- Al-vacancy defect near the interface of pseudomorphically strained Al0.5Ga0.5N on GaN(0001), 6.0 Å from interface 2 into the Al0.5Ga0.5N facing the N-polar (000-1) face of GaN, bonded to 4 N: HSE06 hybrid DFT (remark: one site in one model) total spin moment in charge state 0 3 Bohr magnetons, d_min(N–N) across the vacancy, q = 0 3.42 Å, maximum Hirshfeld spin moment on a single atom (N), charge state 0 0.62 Bohr magnetons
- Hf on Si's site near the interface of monoclinic HfO2(001) on amorphous SiO2, 1.6 Å from interface 2 in a-SiO2, coordinated by 4 O: HSE06 hybrid DFT (remark: one site in one model) total spin moment in charge state -1 1 Bohr magnetons, minimum bond length at the Hf atom (Hf–O bond), charge state -1 1.914 Å, intrinsic atomic orbital (IAO) partial charge of Hf in charge state -1 1.32 e, maximum Hirshfeld spin moment on a single atom (Hf), charge state -1 0.55 Bohr magnetons